Calculated properties

rMS-RPBEl gives the rhombohedral FeRh4Si2(10-11) surface (R-3m) (6.9 Å thick layer) a density of electronic states g(E) within roughly 0.2 eV on either side of the Fermi level of 0.496 states/eV per atom, a near-E_F spin polarization of -6.27 % and a maximum spin magnetic moment on a single atom of 3.177 μB.

r2SCAN+SOC predicts that the (100) surface of LaPtAuAl2 (P4/nmm) (8.7 Å film) has a workfunction of 3.91 eV.

r2SCAN predicts that a neutral Pt-on-Sc antisite in ScPt5P (P4/mmm) (28-atom cell) has a density of electronic states g(E) within roughly 0.4 eV on either side of the Fermi level of 0.413 states/eV per atom.

rev-vdW-DF2 gives the hexagonal Zr2Zn2GaAl(11-20) surface (P-6m2) (8.5 Å thick layer) (remark: doubtful: it includes the strain energy of another functional's geometry) a specific surface energy of 1.78 J/m².

r2SCAN+rVV10+SOC gives Ta_W (q = 0) (next to 3 Mo, 4 Ta and 1 W) in trigonal Ta3W4Mo2 (P-3m1) (36-atom supercell, elemental reference states) (remark: doubtful: it includes the strain energy of another functional's geometry) an E_f of -0.04 eV.

r2SCAN predicts that a neutral Ga interstitial in AgHg2GaSe4 (I-42m) (32-atom cell, from the pure elements) (remark: doubtful) has an E_f of 1.62 eV.

HSEsol predicts that the rhombohedral ordered PbSe0.5Te0.5(11-20) surface (R3m) (6.5 Å thick layer) has an ionisation energy of 4.97 eV.

r2SCAN gives the monoclinic HfNbNiSi2(010) surface (C2/m) (3.8 Å thick layer) a nearest-neighbor distance averaged over all atoms of 2.435 angstrom, an extent of the slab's atomic coordinates along the surface normal of 2.443 angstrom and a shortest interatomic distance d_min of 2.319 angstrom.

r2SCAN+SOC gives O substituting for N (next to 3 Nb and 3 Ti) in Ti2Nb2CN3 (C2/m) (16.7% O) a density of electronic states g(E) within roughly 0.4 eV on either side of the Fermi level of 0.346 states/eV per atom.

PBEsol gives triclinic PdSeI2 (P-1) an incompressibility of 20 GPa.

PBEsol gives the trigonal MgLaCuP2(11-20) surface (P3m1) (4.1 Å thick layer) an electron affinity χ of 2.67 eV.

LDA predicts that orthorhombic ordered In0.625Ga0.375 (Fmmm) (remark: doubtful: it includes the strain energy of another functional's geometry) has a formation energy per atom of 0.07 eV/atom.